| Compound | Case | Functional | Remark | Reaction threshold energy from thermochemistry at 0 K [eV] |
|---|---|---|---|---|
| process Ti(O)H2(g) + e⁻ → Ti(O)H(g) + H⁺(g) + 2e⁻ | - | CCSD(T)//ωB97X-D3(BJ) | not checked against measurements; some of this molecule's thresholds have a large triples correction | 16.43 |
| gas-phase dissociative electron attachment e⁻ + Si(OMe)3(OtBu) → Si(OMe)2(OtBu) + OCH3⁻ | - | B2GP-PLYP-D3(BJ)//ωB97X-D3(BJ) | not checked against measurements | 3.83 |
| loss of neutral OAc on electron ionization of gas-phase Ga(OAc) to leave Ga⁺ and 2 free electrons | - | ωB97M-V//ωB97X-D3(BJ) | not checked against measurements | 10.67 |
| electron-induced heterolytic cleavage SnHCl → SnCl⁺ + H⁻ in the gas phase | - | ωB97M-V//ωB97X-D3(BJ) | not checked against measurements | 8.90 |
| dissociative (e,2e) ionization of gas-phase MoO(OH) to OH⁺ and neutral MoO | - | CCSD(T)//ωB97X-D3(BJ) | not checked against measurements; some of this molecule's thresholds have a large triples correction | 17.95 |
| gas-phase dissociative ionization e⁻ + ScCl2(NHMe) → ScCl2⁺ + NHMe + 2 e⁻ | - | PBE0-D3(BJ)//ωB97X-D3(BJ) | not checked against measurements | 11.10 |
| ion-pair process e⁻ + Mn(CO)2 → [Mn(CO)]⁻ + [CO]⁺ + e⁻ (gas phase) | - | CCSD(T)//ωB97X-D3(BJ) | not checked against measurements; some of this molecule's thresholds have a large triples correction; spin-contaminated | 14.06 |
| gas-phase dissociative electron attachment e⁻ + AlMe2(NHMe) → AlMe2 + NHMe⁻ | - | CCSD(T)//ωB97X-D3(BJ) | not checked against measurements | 3.97 |
| dissociative electron capture by gaseous SbFBr2 to give SbFBr + Br⁻ | - | r²SCAN-D4//ωB97X-D3(BJ) | not checked against measurements | -0.37 |
| gas-phase DEA reaction ZrCl(NH2)3 + e⁻ → Zr(NH2)3⁻ + Cl | - | r²SCAN-D4//ωB97X-D3(BJ) | not checked against measurements | 5.22 |
| dissociative electron capture by gaseous ClNO to give NCl + O⁻ | - | CCSD(T)//ωB97X-D3(BJ) | not checked against measurements | 3.87 |
| dissociative electron capture by gaseous SnF2(NH2)2 to give SnF(NH2)2 + F⁻ | - | CCSD(T)//ωB97X-D3(BJ) | not checked against measurements | 1.64 |
| the gas-phase ion-pair formation e⁻ + SiCl(OSiH3) → SiCl⁺ + SiH3O⁻ + e⁻ | - | ωB97M-V//ωB97X-D3(BJ) | not checked against measurements | 9.47 |
| dissociative electron capture by gaseous VO2(OH) to give VO(OH) + O⁻ | - | CCSD(T)//ωB97X-D3(BJ) | not checked against measurements; some of this molecule's thresholds have a large triples correction | 4.67 |
| gas-phase DEA reaction BOF + e⁻ → BO⁻ + F | - | r²SCAN-D4//ωB97X-D3(BJ) | not checked against measurements | 4.45 |
| the gas-phase dissociative ionization e⁻ + GaHF2 → GaHF + F⁺ + 2 e⁻ | - | ωB97M-V//ωB97X-D3(BJ) | not checked against measurements | 22.84 |
| gas-phase dissociative ionization e⁻ + Si(vinyl)Cl → SiCl + C2H3⁺ + 2 e⁻ | - | B2GP-PLYP-D3(BJ)//ωB97X-D3(BJ) | not checked against measurements | 12.16 |
| the gas-phase ion-pair formation e⁻ + SiMe3(NCO) → SiMe2(NCO)⁺ + CH3⁻ + e⁻ | - | r²SCAN-D4//ωB97X-D3(BJ) | not checked against measurements | 10.39 |
| gas-phase dissociative ionization e⁻ + NHiPr → (CH3)2CNH + H⁺ + 2 e⁻ | parent molecule: isopropylaminyl radical | CCSD(T)//ωB97X-D3(BJ) | not checked against measurements | 14.56 |
| dissociative (e,2e) ionization of gas-phase Si(CF3)3 to CF3⁺ and neutral Si(CF3)2 | - | r²SCAN-D4//ωB97X-D3(BJ) | not checked against measurements | 11.58 |
| the gas-phase ion-pair formation e⁻ + MoO2(NMe2) → MoO2⁻ + NMe2⁺ + e⁻ | - | B2GP-PLYP-D3(BJ)//ωB97X-D3(BJ) | not checked against measurements; a ground state's spin is unsure; the ion is taken intact, though it has a lower isomer | 10.95 |
| gas-phase ion-pair formation e⁻ + AlCl2(NMe2) → AlCl(NMe2)⁺ + Cl⁻ + e⁻ | - | CCSD(T)//ωB97X-D3(BJ) | not checked against measurements | 8.68 |
| electron-induced heterolytic cleavage MoSF → MoS⁺ + F⁻ in the gas phase | - | r²SCAN-D4//ωB97X-D3(BJ) | not checked against measurements | 9.84 |
| gas-phase dissociative ionization e⁻ + CoCp(CO)2 → Co(CO)2 + Cp⁺ + 2 e⁻ | - | B2GP-PLYP-D3(BJ)//ωB97X-D3(BJ) | not checked against measurements; spin-contaminated | 12.01 |